Within v2-sregTM, LiYbAg₂Sb₂ in P-3m1 (+3% biaxial strain parallel to (0001)) is found to have a density of states within about 0.2 eV of the Fermi level of 0.126 states/eV per atom.